DFT results

triclinic Ba2PN3 (0 0 1) surface (space group P-1), film thickness 18.8 Å | HSE06 hybrid DFT | surface energy γ 0.8 J m⁻²